[PET-MAD corrected by r2SCAN] cubic NaWO3, temperature: 1200: mean linear thermal expansion coefficient from 300 to 1200 K by molecular dynamics with a DFT-corrected potential = 9.0 10⁻⁶/K, α_max − α_min among the a, b and c axes (300 K to 1200 K, MD, DFT-corrected potential) = 0.0 10⁻⁶/K, magnitude of the mean CLTE, 300 K to 1200 K = 9.0 10⁻⁶/K
[PET-OMat corrected by r2SCAN, by classical dynamics] tetragonal SmVO4 (space group I41/amd), temperature: 1200: mean linear thermal expansion coefficient from 300 to 1200 K by molecular dynamics with a DFT-corrected potential = 6.0 10⁻⁶/K
[PET-MAD corrected by r2SCAN] VBO4 (space group I-4), temperature: 1200: mean linear thermal expansion coefficient from 300 to 1200 K by molecular dynamics with a DFT-corrected potential = 6.4 10⁻⁶/K, magnitude of the mean CLTE, 300 K to 1200 K = 6.4 10⁻⁶/K
[PET-MAD corrected by r2SCAN] CsAlTiO4 (space group F-43m), temperature: 1200: mean linear thermal expansion coefficient from 300 to 1200 K by molecular dynamics with a DFT-corrected potential = 0.8 10⁻⁶/K, α_max − α_min among the a, b and c axes (300 K to 1200 K, MD, DFT-corrected potential) = 0.0 10⁻⁶/K, magnitude of the mean CLTE, 300 K to 1200 K = 0.8 10⁻⁶/K
[PET-MAD corrected by r2SCAN] LiAlSi2O6 (space group Ibam), temperature: 1200: mean linear thermal expansion coefficient from 300 to 1200 K by molecular dynamics with a DFT-corrected potential = 6.2 10⁻⁶/K, α_max − α_min among the a, b and c axes (300 K to 1200 K, MD, DFT-corrected potential) = 11.5 10⁻⁶/K, magnitude of the mean CLTE, 300 K to 1200 K = 6.2 10⁻⁶/K
[PET-MAD corrected by r2SCAN+U] ZnCo2O4 (space group Fd-3m), temperature: 1200: mean linear thermal expansion coefficient from 300 to 1200 K by molecular dynamics with a DFT-corrected potential = 8.1 10⁻⁶/K, α_max − α_min among the a, b and c axes (300 K to 1200 K, MD, DFT-corrected potential) = 0.0 10⁻⁶/K, magnitude of the mean CLTE, 300 K to 1200 K = 8.1 10⁻⁶/K
[PET-MAD corrected by r2SCAN, by classical dynamics] zircon ScVO4, temperature: 1200: mean linear thermal expansion coefficient from 300 to 1200 K by molecular dynamics with a DFT-corrected potential = 8.6 10⁻⁶/K
[PET-MAD corrected by r2SCAN] β-LuBO3, temperature: 1200: mean linear thermal expansion coefficient from 300 to 1200 K by molecular dynamics with a DFT-corrected potential = 5.8 10⁻⁶/K, α_max − α_min among the a, b and c axes (300 K to 1200 K, MD, DFT-corrected potential) = 13.5 10⁻⁶/K, magnitude of the mean CLTE, 300 K to 1200 K = 5.8 10⁻⁶/K
[PET-OMat corrected by r2SCAN] NdAsO4 (space group I41/amd), temperature: 1200: mean linear thermal expansion coefficient from 300 to 1200 K by molecular dynamics with a DFT-corrected potential = 6.0 10⁻⁶/K, α_max − α_min among the a, b and c axes (300 K to 1200 K, MD, DFT-corrected potential) = 3.8 10⁻⁶/K, magnitude of the mean CLTE, 300 K to 1200 K = 6.0 10⁻⁶/K
[PET-MAD corrected by r2SCAN] YBO3 (space group R-3c), temperature: 1200: mean linear thermal expansion coefficient from 300 to 1200 K by molecular dynamics with a DFT-corrected potential = 4.4 10⁻⁶/K, α_max − α_min among the a, b and c axes (300 K to 1200 K, MD, DFT-corrected potential) = 14.1 10⁻⁶/K, magnitude of the mean CLTE, 300 K to 1200 K = 4.4 10⁻⁶/K
[PET-OMat corrected by r2SCAN] CsUTaO6 (space group Imma), temperature: 1200: mean linear thermal expansion coefficient from 300 to 1200 K by molecular dynamics with a DFT-corrected potential = 5.8 10⁻⁶/K, α_max − α_min among the a, b and c axes (300 K to 1200 K, MD, DFT-corrected potential) = 3.6 10⁻⁶/K, magnitude of the mean CLTE, 300 K to 1200 K = 5.8 10⁻⁶/K
[PET-MAD corrected by r2SCAN] BaTa2O6 (space group P-31m), temperature: 1200: mean linear thermal expansion coefficient from 300 to 1200 K by molecular dynamics with a DFT-corrected potential = 8.6 10⁻⁶/K, α_max − α_min among the a, b and c axes (300 K to 1200 K, MD, DFT-corrected potential) = 6.7 10⁻⁶/K, magnitude of the mean CLTE, 300 K to 1200 K = 8.6 10⁻⁶/K